Computed values

r2SCAN+rVV10 gives the etch step (*Si)2(*SiBr)SiBr + F2(g) → (*Si)2SiBrF + *SiBrF (F2 breaking the Si-Si dimer bond) on bromine-passivated Si(100)-2×1 surface with one bromine atom on each dimer atom (1.18 nm² supercell) an outward surface dipole change per cell from before to after the step, with any gas-phase product removed of 0.00 e Å.

r2SCAN gives an Al-for-Zn substitution paired with a Na-for-Zn substitution (Al(Zn)–Na(Zn)) in wurtzite zinc monoxide (C1 geometry, q = 0) an interatomic distance d_Al–O from the defect Al, averaged over 4 adjacent O atoms of 1.784 Å and a net spin magnetic moment of 0 μB.

r2SCAN predicts that a Zn atom (bonded to 4 O; 2.45 Å from the defect) at interstitial H (charge -1; as a hydroxyl; nearest metals Zn at 2.5 Å, Zn at 2.6 Å, Zn at 3.0 Å, Ga at 3.0 Å and Zn at 3.2 Å) in amorphous Ga-Zn mixed oxide with a molar Ga-to-Zn ratio of 1:1 (remark: such values missed their lab check; a learned potential made the glass; metals trap two of the electrons) has a QCC C_Q for Zn-67 of -23.6 MHz and an EFG asymmetry parameter η of 0.70.

HISS gives interstitial oxygen close to the interface between Al2O3 and GaN(0001) (0.0 Å into the GaN from interface 2, the N face, (000-1), of GaN against Al2O3, bonded to 3 Ga at charge +2, bonded to 3 Al at charge -2) (remark: one site in one model; includes a wider rearrangement of the stack; the defect moves or rebonds away from this site; its depth differs with its charge; the same calculation in HSE06 missed its lab check) a U_eff = E(q+1) + E(q−1) − 2E(q) at q = +1 of -0.73 eV.

optB88-vdW//rev-vdW-DF2 predicts that the reaction CH3N(CH2)CH2* → CH2N(CH2)CH2* + H* on Al/Cu-terminated η2-CuAl(001) (axes b < c < a) (remark: not checked against measurements) has a surface reaction energy ΔE, each adsorbate in its own cell of 0.68 eV.

PBEsol on r2SCAN+rVV10 geometries predicts that a freestanding ZrO2 membrane with (-111) faces and 6 cation layers, derived from the monoclinic P21/c polymorph (p(2×1), clean surfaces, 1 Si on Zr sites per 89 Å², dopants in the top cation layer) (remark: the same calculation in r2SCAN+rVV10 missed its lab check) has an energy of segregation from the middle of the slab (negative if exothermic) of -1.306 eV per Si.

r2SCAN gives Au(i) diffusion in orthorhombic zirconium disilicide (ZrSi2) in Cmcm, orthorhombic (cell edges c, a, b in order of increasing length) a Bader charge of Au in the lowest-energy configuration of -2.11 e, a magnetic moment of Au in the lowest-energy state of 0 μB, a ground-state relaxation volume of 22.2 Å^3, a minimum Au-Si distance in the ground state of 2.38 Å and a minimum Au-Zr distance in the ground state of 2.93 Å.

HSE06-D3(BJ)//r2SCAN+rVV10 gives the etch step (*N)Si(OH)3 + H2O(g) → *NH + Si(OH)4(g) (H2O breaking the last Si-N back bond, with a neighbouring group of the surface as the proton's relay; once the site has reacted with 2 H2O) on β-Si3N4(0001) surface with 6.0 OH groups and 6.0 NH groups per nm² (1.50 nm² supercell) (remark: one edge is a state of the slab's back; the reference surface relaxed to a lower form; the surface is metastable, as it has a lower form) a calculated HOMO–LUMO gap of the thin slab before the step, including surface states of 5.03 eV, a HOMO level of the slab before the etch step (E_vac = 0) of -7.11 eV, a lowest unoccupied level of the slab relative to the vacuum level before reaction of -2.09 eV, a calculated HOMO–LUMO gap of the thin slab after the step (including surface states, any gaseous product removed) of 5.05 eV, a slab HOMO energy vs. vacuum after reaction, with any gas-phase product removed of -6.52 eV and a position of the slab's lowest empty electronic level after the step and loss of any gaseous product (vacuum level set to zero) of -1.48 eV.

r2SCAN predicts that a near-interface Si dangling bond with three Si back-bonds at Al2O3/Si(001) (0.9 Å into the Si from interface 1, the upper (001) face of Si against Al2O3, total charge 0, reaction: Si-H + NH3 → Si-NH2 + H2) (remark: one path at one site in one model; an end point may not be fully relaxed; the path dips below its start; not checked against measurements) has an energy difference between final and initial states, E_f − E_i of -0.60 eV.

PBEsol ΔSCF on r2SCAN geometries predicts that an As antisite on the Ga site paired with a S-for-As substitution (As(Ga)–S(As)) in zinc blende gallium monoarsenide (charge +1, atom: As with 3 As at 2.48 to 2.49 Å and 1 S at 3.05 Å, part of the defect) (remark: such values missed their lab check; one k-point can split like atoms by about 0.3 eV; less sure, as charge may have moved towards the hole) has an As 3d core-level shift relative to the perfect crystal of 1.01 eV.

B3LYP-D4/C-PCM predicts that the second intermediate in the aqueous cleavage of the Si-O bond of Si(CH3)(OH)2-OSi(OH)3 (a cluster model of a low-k organosilicate) by HF2⁻ with NH4⁺ (3 further explicit waters, etchant at 1 mol/L, its parts already together, associative path; at this point: adduct) has a r(Si–O_leaving) of 1.740 Å, a new Si–F bond length of 1.773 Å and a ∠(new bond, bond to LG) of 171 degrees.

ωB97M-V//ωB97X-D3(BJ) predicts that the post-reactive complex for Hf(CH3)3F + Al(CH3)3 → Hf(CH3)4 + Al(CH3)2F (ligand exchange, gas phase) (singlet state) (remark: not checked against measurements) has an enthalpy relative to the separated reactants at 298 K of -77.6 kJ mol⁻¹.

PBEsol ΔSCF on r2SCAN+rVV10 geometries predicts that a C atom (bonded to H, N and C, and to Pd of the surface; one of 2 alike) of intact adsorbed pyridine on pristine Pd(111) (areal coverage of 0.95 per square nanometer) (remark: its lab check passed, but had no case like this) has a C 1s core-level binding energy (CLBE, Fermi-level reference, aligned to one measured peak) of 284.87 eV.

HSE06 predicts that amorphous indium zinc oxide (1:2 In:Zn) with one O replaced by N (3-site average, defect anion coordination 2 In + 2 Zn, E_F = E_C, chemical potentials from ½N2 and ½O2) (remark: a learned potential made the glass; not checked against measurements, and a related check on crystals missed; a single hole may be bound too weakly) has a formation energy of the defect in the 0 charge state of 4.67 eV.

r2SCAN+rVV10 predicts that the etch step *AlF2 + *O + HF(g) + H2O(g) → *AlF2-F + *O-H + H2O(g), where F is shared with Al (HF splitting its H-F bond over AlF2 and O, with H2O as the proton's relay) on amorphous Al2O3 with 7.2 × 10¹⁴ F atoms/cm² (Al site starting with two Al–F bonds (1.65, 1.72 Å) and two Al–O bonds (1.79, 1.82 Å), 1.11 nm² periodic cell) (remark: one patch of a glass that a learned potential made; one site of one small amorphous model; other bonds change too; the surface is metastable, as it has a lower form) has a slab HOMO energy vs. vacuum after reaction, with any gas-phase product removed of -8.52 eV, a position of the slab's lowest empty electronic level after the step and loss of any gaseous product (vacuum level set to zero) of -3.95 eV and an outward surface dipole change per cell from before to after the step, with any gas-phase product removed of 0.02 e Å.

PBEsol gives F diffusion along the Σ19 (116)[1-10] symmetric tilt grain boundary in bcc W (remark: the same calculation in r2SCAN missed its lab check) an activation energy for diffusion along [1-10] (including any defect formation energy) of 0.83 eV, an activation energy for diffusion along [33-1] (including any defect formation energy) of 3.21 eV, an activation energy in the easiest direction minus the bulk value of -0.21 eV and a ΔQ + E_seg for the direction of lowest activation energy, with ΔQ = Q_gb − Q_bulk of -3.95 eV.

r2SCAN on HSE06 geometries predicts that a Pt-for-Si substitution (Pt(Si)) in zinc blende Si0.5Ge0.5 (an ordered alloy, charge +1, spin 1/2, about C3v symmetry, nucleus: Pt with 4 Ge at 2.42 to 2.43 Å, part of the defect and with the most spin) (remark: sensitive to the k-mesh) has a Voronoi spin population of the atom of 0.212 electrons.

HISS gives substitutional nitrogen (N_O) with additional fluorine near the a-SiO2/a-InGaZnO4 heterointerface (1.3 angstroms inside the InGaZnO4 (amorphous) from interface 1) (remark: one site in one model; includes a wider rearrangement of the stack; its depth differs with its charge; not checked against measurements) an E_bind of F (isolated-atom reference, positive = stable against loss of the atom), same charge 0 with and without the atom of 3.15 eV.

HSE06 on r2SCAN geometries predicts that a Zn atom (bonded to 4 O; 3.53 Å from the defect) at an O vacancy (charge 0; the missing O was bonded to 1 Ga and 3 Zn; nearest metals Ga at 1.6 Å, Zn at 1.7 Å, Zn at 2.6 Å, Zn at 2.8 Å and Ga at 3.2 Å) in amorphous Ga-Zn mixed oxide with a molar Ga-to-Zn ratio of 1:5 (remark: such values missed their lab check; a learned potential made the glass) has a QCC C_Q for Zn-67 of 24.0 MHz.

r2SCAN predicts that hexagonal tungsten monocarbide (WC) in P-6m2, hexagonal (WC-type structure, under hydrostatic tension) has a minimum Christoffel stiffness over all directions and polarisations (8% mean linear strain) of 125.6 GPa and a minimum Christoffel stiffness over all directions and polarisations (10% mean linear strain) of 91.6 GPa.

r2SCAN gives an O atom (bonded to 4 In; 3.66 Å from the defect) at interstitial H (charge -1; as a hydroxyl; nearest metals In at 2.5 Å, In at 2.5 Å, Ga at 2.5 Å, Ga at 2.6 Å and In at 2.6 Å) in amorphous In-Ga mixed oxide with a molar In-to-Ga ratio of 1:2 (remark: not checked against measurements; a learned potential made the glass; metals trap two of the electrons, and in HSE06 such forms are almost never as stable as charge +1; without the cell's charged background, about 0.2 eV higher per unit of positive charge; with the core hole its sign may differ) an initial-state chemical shift of the O 1s binding energy from its mean in the defect-free film of -0.22 eV and an initial-state O 1s core-level binding energy shift relative to the same atom in the defect-free structure of 0.03 eV.

PBEsol ΔSCF on r2SCAN+rVV10 geometries gives an F atom (bonded to 3 Ta of the surface; one of 5 alike) of reacted SF6 (split into FS (on Ta) and 5 × F (on Ta)) on pristine Ta(110) (areal coverage of 0.81 per square nanometer) (remark: not checked against measurements; other products may be lower) a F 1s BE shift (after adding the work function of the surface without adsorbates, reference: F attached to S in SF6 vapor) of -4.36 eV.

HSE06 (partly with r2SCAN force constants) + T-matrix predicts that interstitial Zn in β-Ga2O3 in C2/m (charge +2) (remark: not checked against measurements; the defect's scattering is probably a little low; a charged defect's resonance can depend on the cell's size) has a lowest-lying phonon scattering resonance frequency, phase-shift derived, sharp or broad of 2.4 THz.

optB88-vdW//rev-vdW-DF2 predicts that the reaction Mo(CH2CHCH2)Cp(CO)2* → Mo(CH2CHCH2)Cp(CO)* + CO* on Mo(321) (remark: the same calculation in rev-vdW-DF2 missed its lab check; an adsorbate's ring lies on the surface, and has nearly left its metal) has an E_a from the adsorbed reactant of 0.46 eV.